Computed values

BiSbS3 (P2_1/m) | an optimally tuned hybrid with spin-orbit coupling | computed energy gap 1.53 eV
Na2GeTeO6 (P-31c) | r2SCAN | computed energy gap 3.73 eV
Cs3Au3Sb2 (R-3m) | HSE06 | computed energy gap 1.70 eV
LiP3S2 (P21/m) | r2SCAN | computed energy gap 0.96 eV
Hg2SbF7 (C2/m) | HSE06 | computed energy gap 4.04 eV
spinel HgAl2S4 | HSE06 | computed energy gap 2.37 eV
RbGaO2 (I-42d) | HSE06 | computed energy gap 4.85 eV
CaLa2O4 (Fd-3m) | HSE06 | computed energy gap 5.27 eV
Na3O(NO2) (Cmm2) | HSE06 | computed energy gap 2.40 eV
Cd2B2O5 (cadmium pyroborate) (P-1) | r2SCAN | computed energy gap 3.17 eV
LaTaON2 (lanthanum tantalum oxynitride) (Cc) | HSE06 | computed energy gap 2.20 eV; vs experiment: LaTaON2 (perovskite): optical gap 2.0 eV (powder, from absorption onset wavelength, diffuse reflectance)
PbF4 (lead(IV) fluoride) (I4/mmm) | r²SCAN+rVV10 | computed energy gap 2.68 eV